At the GGA-PBEsol level, interstitial Na in InP (indium phosphide) (charge state +1) shows a sodium–phosphorus distance for the 4 closest phosphorus neighbors of 2.62 angstrom, a Na–P bond-stretching stiffness for each of the 4 P atoms closest to Na of 2.9 eV/Å², a sodium–indium distance for the 6 closest indium neighbors of 3.06 angstrom and a Na–In bond-stretching stiffness for each of the 6 In atoms closest to Na of 1.4 eV/Å².